compound & space group & method & net magnetic moment μ [μ_B/atom] \\
\hline
CdInI3 & Cmcm & r²SCAN & 0.00 \\